First-principles data

rhombohedral europium oxide fluoride(0001) slab in R-3m, 12.8 Å thick / BEEF-vdW (remark: doubtful: it includes the strain energy of another functional's geometry) / surface energy: 0.8 J/m²
In7P3As4 in R3m, neutral In vacancy (site 2 of 7), 42-atom cell / PBEsol (remark: doubtful: the moment doesn't fit the electron count, so bands are partly filled on this k-mesh) / calculated gap between filled and empty levels: 0.000 eV
hexagonal Sc-Rh-In compound Sc$_{3}$Rh$_{2}$In$_{4}$ in P-6, Ga dopant on an In site (Ga$_\text{In}$) (12-fold site), 1-in-12 replacement / r2SCAN+SOC (remark: doubtful: it includes the strain energy of another functional's geometry) / substitution energy: -0.2 eV
monoclinic CePd2Al2In6 in C2/m, No. 12 / PET-OMat-S (machine-learned potential) / volume: 22 Å³ per atom
orthorhombic Ba-Sr-Au-In compound BaSr$_{2}$Au$_{3}$In$_{9}$ in Fmm2 / PET-OMAD-S (machine-learned potential) / bulk modulus: 51 GPa
Sn2GeSi in I212121, Sb substituting for Sn (next to 2 Ge and 2 Sn), 1 in 16 / BLYP (remark: doubtful: it includes the strain energy of another functional's geometry) / substitution energy: 0.1 eV
orthorhombic iron aluminum boride (Fe$_{3}$Al$_{2}$B$_{2}$) in Cmmm, (100) surface, 4.3 Å thick / PBEsol / surface energy: 3.1 J/m²
beta-RbCrCl3 in C2/m, (100) surface, 6.0 Å film / PBEsol+SOC (remark: not the ground state) / net magnetic moment: 0.8 μB per atom
trigonal Au-Cu compound Au$_{7}$Cu$_{2}$ in P-31m / r2SCAN / density of states within about 0.4 eV of the Fermi level: 0.266 states/eV per atom
rhombohedral HgGa$_{4}$Sb$_{4}$Se in R3m, Ge dopant on a Ga site (Ge$_\text{Ga}$) (site 4 of 4), 1-in-16 replacement / optPBE-vdW / calculated gap between filled and empty levels: 0.000 eV
orthorhombic indium aluminum nitride (InAl$_{2}$N$_{3}$) in Imm2, (010) surface, 14.6 Å thick / TM / ionization potential: 5.8 eV
tetragonal magnesium silver aluminum telluride (Mg$_{2}$AgAlTe$_{4}$) in I-42m, Sb dopant on a Te site (Sb$_\text{Te}$), 1-in-20 replacement / LDA / calculated widest gap near the Fermi level: 1.308 eV / calculated gap between filled and empty levels: 0.061 eV
BaCu2Si in P63/mmc, (11-20) surface, 10.3 Å film / r2SCAN / surface energy: 0.8 J/m²
tetragonal Zr-Nb-Pd compound Zr$_{2}$Nb$_{2}$Pd in I4/mmm, neutral Zr-on-Pd antisite (Zr$_\text{Pd}$), 25-atom host supercell / HSE06 / density of states within about 0.4 eV of the Fermi level: 0.811 states/eV per atom
monoclinic Ge$_{4}$Si$_{9}$C in Cm / PET-OMat-S (machine-learned potential) / formation energy: 0.1 eV per atom
tetragonal lithium thallium fluoride (LiTl$_{4}$F$_{5}$) in I4/m, Cl dopant on a F site (Cl$_\text{F}$) (2-fold site), 1-in-15 replacement / vdW-DF3-opt2 / substitution energy: 2.4 eV
Ca2LaNbO6 in Pc, Ta substituting for Nb, 1 in 4 / r2SCAN / lattice constant a: 5.658 Å / lattice constant b: 5.902 Å / lattice constant c: 9.925 Å / mean distance from the doped site to its 6 nearest neighbours: 1.997 Å / change in volume per atom: -0.007 %
bcc gold, substitutional Zn impurity (Zn$_\text{Au}$), 1-in-54 replacement / HSE06 (remark: doubtful) / density of states within about 0.4 eV of the Fermi level: 0.268 states/eV per atom
RuCu3Al6 in P3m1, In substituting for Al (site 1 of 6), 1 in 18 / HSE06 (remark: doubtful: it includes the strain energy of another functional's geometry) / substitution energy: 0.6 eV
orthorhombic Ca-Pt-Al compound CaPtAl(010) slab in Pbcm, 11.3 Å thick / r2SCAN+SOC (remark: doubtful) / density of states within about 0.2 eV of the Fermi level: 0.444 states/eV per atom
monoclinic Au-Ag compound Au$_{3}$Ag$_{7}$(100) slab in C2/m, 7.9 Å thick / HSE12s / work function: 4.1 eV
B2 ScZn in Pm-3m, (110) surface, 4.7 Å film / HSE06 (remark: doubtful: it includes the strain energy of another functional's geometry) / surface energy: 1.5 J/m²
orthorhombic AgIn$_{2}$SbTe$_{2}$ in Cmc2$_{1}$ / PET-MAD-S 1.6+D3(BJ) (machine-learned potential) / volume: 34 Å³ per atom
monoclinic Sb$_{2}$AsS$_{2}$ in C2/m / HSE06 / calculated widest gap near the Fermi level: 0.631 eV / calculated gap between filled and empty levels: 0.631 eV
tetragonal rubidium magnesium cadmium fluoride (Rb$_{2}$MgCdF$_{6}$) in P4/mmm, neutral Cd vacancy defect (Vac$_\text{Cd}$), 40-atom supercell, referenced to the pure elements / vdW-DF-C09 (remark: doubtful: it includes the strain energy of another functional's geometry) / formation energy: 7.7 eV
rhombohedral palladium tin selenide (PdSnSe$_{2}$) in R-3m / r2SCAN+SOC / density of states within about 0.2 eV of the Fermi level: 0.585 states/eV per atom / mean Fermi velocity: 6.744 10⁵ m/s
orthorhombic calcium zirconium oxide (Ca$_{2}$ZrO$_{4}$) in Pbam, (010) surface, 9.8 Å thick / SCAN+rVV10 (remark: doubtful: it includes the strain energy of another functional's geometry) / surface energy: 1.4 J/m²
Sr-Mg-Ga compound SrMgGa$_{4}$, (10-10)-oriented film, thickness ≈ 12 Å, indices referred to the ordered cell / PBEsol / lattice constant a: 4.558 Å / lattice constant b: 7.041 Å / mean distance to the nearest neighbour: 2.785 Å / height between the outermost atoms: 10.43 Å
monoclinic WMoSSe$_{3}$ in Pm / r2SCAN+D3(BJ) / volume: 20 Å³ per atom
monoclinic Ag-Cu compound Ag$_{4}$Cu in C2/m / r2SCAN / density of states within about 0.2 eV of the Fermi level: 0.253 states/eV per atom
monoclinic vanadium niobium oxide (VNbO$_{4}$) in C2/c, (010) surface, 10.0 Å thick / r2SCAN+D3(BJ)-ATM / ionization potential: 5.3 eV
K2MgZrSeS3 in Pm / r2SCAN / shear modulus (Hill average): 29.47 GPa / Young's modulus (Hill average): 73.50 GPa / energy of mixing from K2MgZrS4 and K2MgZrSe4 in the P2/m structure: 1.682 meV/atom / Poisson's ratio (Hill average): 0.247 / longitudinal speed of sound in a polycrystal: 5.229 km/s / transverse speed of sound in a polycrystal: 3.031 km/s